## Si2GeO6 [C2], +0.8% biaxial strain in the (001) plane
vdW-DF-C09 results
remark: doubtful
hole conductivity effective mass (directional harmonic mean): 3.412 mₑ

## Li3SbO4 [Pmn21, orthorhombic], at p = 3 GPa
DFT (PBEsol) results
hole conductivity effective mass (directional harmonic mean): 1.120 mₑ

## tetragonal PbTiO3, biaxially strained by +1.6% in the (110) plane, cell otherwise fixed
DFT (PBEsol) results
hole conductivity effective mass (directional harmonic mean): 0.516 mₑ
elastic strain energy: 4.270 meV per atom
⟨σ_∥⟩ (tension positive): 3.330 GPa

## CdPtH6 [R-3m, rhombohedral]
PBE+D3(BJ) results
hole conductivity effective mass (directional harmonic mean): 1.138 mₑ

## BaSrZr2O6 [Amm2, orthorhombic]
DFT (PBEsol) results
remark: doubtful
hole conductivity effective mass (directional harmonic mean): 1.252 mₑ

## Pb2TiSnO6 [P4mm, tetragonal]
vdW-DF-cx results
hole conductivity effective mass (directional harmonic mean): 0.677 mₑ

## ordered In0.5Ga0.5Se [P-6m2, hexagonal], biaxially strained by -1.6% in the (0001) plane
GLLB-SC results
hole conductivity effective mass (directional harmonic mean): 0.361 mₑ

## ScGaGeSiO7 [P1, triclinic], biaxially strained by -2% in the (001) plane
r²SCAN+D3(BJ)-ATM results
hole conductivity effective mass (directional harmonic mean): 1.750 mₑ